Q: What does PBEsol give for MgCd in P4/mmm?
A: The bulk modulus is 49 GPa.

Q: What does r2SCAN+rVV10 give for orthorhombic AgInSe$_2$ in Pmc2$_1$, no. 26?
A: The bulk modulus is 52 GPa.
When AgInSe2 (chalcopyrite, I-42d) is measured, the bulk modulus is 42 GPa.

Task: estimate the r2SCAN+rVV10 result for orthorhombic Rb$_2$Li$_2$Mg$_3$H$_3$F$_7$ in Immm, no. 71.
Answer: bulk modulus 61 GPa

Q: What does PBEsol give for ScHfZnGa3Al10 in P4mm?
A: The bulk modulus is 90 GPa.

Q: What does r2SCAN give for orthorhombic NaLi$_2$PO$_4$ in Pmn2$_1$, no. 31?
A: The bulk modulus is 68 GPa.

Task: estimate the r2SCAN+U result for monoclinic Na$_4$CrSbO$_6$ in C2, no. 5.
Answer: bulk modulus 103 GPa

Q: What does r2SCAN+rVV10 give for rhombohedral LaIr$_4$Sn$_3$Sb$_9$ in R3, no. 146?
A: The bulk modulus is 111 GPa.

Task: estimate the r2SCAN result for SiB4O8 in C2.
Answer: bulk modulus 190 GPa